{"formula": "adsorbate-free Ru(0001)", "case": "surface Ru atom (bonded to 9 Ru, and to Cl of the adsorbate; level with the adsorbate-free surface's top heavy atom; one of 2 alike) beside intact adsorbed Si2Cl6, adsorbate coverage of 0.99 per nm²", "xc": "r2SCAN on r2SCAN+rVV10 geometries", "remark": "at best metastable, as a reacted form is lower", "initial-state Bader charge of Ru (no core hole) [e]": 0.01, "Q_Bader of Ru (final state, incl. core-hole charge) [e]": -0.26}